DFT results

Ti<sub>2</sub>Au (I4/mmm) by HSE -> formation energy from the elements -0.4 eV per atom
Ti<sub>2</sub>W<sub>2</sub>Co<sub>2</sub>CuAg (Pm), (1,1) superlattice by r²SCAN -> formation energy from the elements 0.2 eV per atom
CaRhSi (P4/nmm) by rVV10 (remark: doubtful: it includes the strain energy of another functional's geometry) -> formation energy from the elements -0.8 eV per atom
HfTiO (P2/m), (1,1) superlattice by LDA (remark: doubtful: it includes the strain energy of another functional's geometry) -> formation energy from the elements -2.0 eV per atom
ordered Ta<sub>0.5</sub>Nb<sub>0.5</sub>N (Pmm2), (2,2) superlattice by SevenNet-0 (machine-learned potential) -> formation energy from the elements -0.9 eV per atom
Co<sub>4</sub>Ni<sub>4</sub>N (I4/mmm), (1,1) superlattice by LDA (remark: doubtful: it includes the strain energy of another functional's geometry) -> formation energy from the elements 0.0 eV per atom
ordered Cd<sub>0.5</sub>Hg<sub>0.5</sub>As<sub>2</sub> (F222) by GGA-PBEsol -> formation energy from the elements 0.0 eV per atom
ZrTiSe<sub>2</sub>S<sub>2</sub> (P2/m), (2,2) superlattice by rev-vdW-DF2 -> formation energy from the elements -1.4 eV per atom
SrCaNi<sub>2</sub>Sn<sub>2</sub>Ge<sub>4</sub> (Aem2), (2,2) superlattice by WC (remark: doubtful: it includes the strain energy of another functional's geometry) -> formation energy from the elements -0.5 eV per atom
TaMoCoRh (Pmmm) by GGA-PBEsol -> formation energy from the elements -0.2 eV per atom
Ag<sub>2</sub>CuNi (Cmm2), (2,2) superlattice by r²SCAN (remark: doubtful: it includes the strain energy of another functional's geometry) -> formation energy from the elements 0.2 eV per atom
YScTa2Ir4Sb4 (P21), 2 + 2 superlattice by r²SCAN -> formation energy from the elements -0.9 eV per atom
PtPdSi (P4/nmm) by PET-OMat-S (machine-learned potential) -> formation energy from the elements -0.6 eV per atom
Ti6SnPb (F4132), 2 + 2 superlattice by HSE -> formation energy from the elements -0.2 eV per atom
WB<sub>4</sub> (Immm) by LDA (remark: doubtful: it includes the strain energy of another functional's geometry) -> formation energy from the elements -0.2 eV per atom
BaCaCu2AsSb (Pmm2), 2 + 2 superlattice by PET-OMat-S (machine-learned potential) -> formation energy from the elements -0.7 eV per atom
MgTiIrZn (F-43m) by RPA@r²SCAN -> formation energy from the elements -0.4 eV per atom
chalcopyrite MgGeSb<sub>2</sub> by SG4 -> formation energy from the elements 0.0 eV per atom
Mo<sub>2</sub>Ag<sub>2</sub>CuAl<sub>3</sub> (P4mm) by r²SCAN -> formation energy from the elements 0.1 eV per atom
TiMnCo<sub>4</sub>Sn<sub>2</sub> (P4/mmm), (1,1) superlattice by SOGGA -> formation energy from the elements -0.3 eV per atom
TaW3 (Fm-3m) by RPA@r²SCAN -> formation energy from the elements -0.1 eV per atom
ordered RhAl<sub>0.5</sub>In<sub>0.5</sub> (Fm-3m), (1,1) superlattice by LDA -> formation energy from the elements -0.7 eV per atom
Cr<sub>4</sub>Fe<sub>2</sub>AlGa (Pmmn), (2,2) superlattice by r²SCAN -> formation energy from the elements 0.2 eV per atom
Hf2IrPdSi2 (P21/c), 2 + 2 superlattice by LDA (remark: doubtful: it includes the strain energy of another functional's geometry) -> formation energy from the elements -1.1 eV per atom